DFT results

With r2SCAN meta-GGA, we obtain for PtAl2 [Fm-3m] (fluorite-type structure, in biaxial tension in (111), equal strains in the plane, free along its normal) (remark: past the first instability in r2SCAN) a ΔV/V0 at 20% biaxial strain of 26.5 % and a ΔV/V0 at 22% biaxial strain of 29.9 %.
With r2SCAN meta-GGA, we obtain for HfN [Fm-3m] (in shear on (110) along [1-10], other stresses relaxed) a change in volume when sheared to 1.4% strain of 0.0 %, a change in volume when sheared to 3.5% strain of 0.2 % and a change in volume when sheared to 7% strain of 0.8 %.
With r2SCAN meta-GGA, we obtain for SiO2 [P41212] (α-cristobalite structure, in tension along [001], other stresses relaxed) (remark: past the first instability in r2SCAN) a volumetric strain at a tensile strain of 5% of 6.7 %, a volumetric strain at a tensile strain of 7.5% of 10.2 %, a volumetric strain at a tensile strain of 10% of 14.1 %, a volumetric strain at a tensile strain of 12.5% of 18.0 %, a volumetric strain at a tensile strain of 15% of 20.4 % and a volumetric strain at a tensile strain of 15.6% of 20.5 %.
Calculations on cubic niobium metal [Im-3m, #229] (in tension along [111], other stresses relaxed) with r2SCAN meta-GGA yield a volumetric strain at a tensile strain of 1% of 0.1 %, a volumetric strain at a tensile strain of 2.5% of 0.2 %, a volumetric strain at a tensile strain of 3.8% of 0.3 %, a volumetric strain at a tensile strain of 4.4% of 0.3 %, a volumetric strain at a tensile strain of 5% of 0.4 % and a volumetric strain at a tensile strain of 7.5% of 0.8 %.